DFT results

crystal; space group; system; theory; remark; ²⁹Si Fermi contact term [MHz]; anisotropic HF interaction constant b for ²⁹Si (defined by A∥ = a + 2b) [MHz]
corundum (Al2O3); -; Si–H complex (Si(Al)–H(i)), charge -1, spin 1/2, about C3 symmetry, nucleus: Si with 1 H at 1.41 Å and 3 O at 1.80 Å, part of the defect and with the most spin; r2SCAN on HSE06 geometries; the isotropic part lacks core polarization; -2134; -54.5
3C-SiC; F-43m; Si vacancy defect, 3C polytype, charge -1, spin 3/2, about Td symmetry, nucleus: Si with 4 C at 1.89 Å, 3.46 Å from the atom with the most spin, mean of 12 alike; DD-PBE0 on HSE06 geometries; the isotropic part lacks core polarization; 0.39; -0.15
sinoite (Si2N2O); -; vacancy–vacancy complex (v(N)–v(Si)), charge +1, spin 1, about C1 symmetry, nucleus: Si with 1 O at 1.61 Å and 3 N at 1.70 to 1.95 Å, 6.61 Å from the atom with the most spin; HSE; the isotropic part lacks core polarization; -6.82; -1.25
diamond cubic Si; Fd-3m; substitutional Nb dopant, charge 0, spin 1/2, about D2d symmetry, nucleus: Si with 4 Si at 2.34 to 2.36 Å, 3.88 Å from the atom with the most spin, mean of 8 alike; DD-PBE0 on HSE06 geometries; the isotropic part lacks core polarization; -29.8; -1.13
beta-Si3N4; P63/m; P on Si's site, charge -2, spin 1/2, about C1 symmetry, nucleus: Si with 4 N at 1.72 to 1.75 Å, 2.89 Å from the atom with the most spin, mean of 2 alike; DD-PBE0 on HSE06 geometries; "this charge is never the stable one; the isotropic part lacks core polarization"; -32.7; -1.95
zinc-blende Si0.5Ge0.5; -; interstitial Si, an ordered alloy, charge +1, spin 1/2, about C1 symmetry, nucleus: Si with 3 Ge at 2.35 to 2.49 Å and 1 Si at 2.41 Å, with the most spin; HSE; "this charge is never the stable one; sensitive to the k-mesh; rough, as it's sensitive to the k-mesh; the isotropic part lacks core polarization"; -92.7; -43.4
alpha-quartz SiO2; -; B–N complex (B(Si)–N(O)), charge +1, spin 1/2, about C1 symmetry, nucleus: Si with 3 O at 1.59 to 1.60 Å and 1 N at 1.89 Å, 1.89 Å from the atom with the most spin; HSE; the isotropic part lacks core polarization; 25.6; 0.68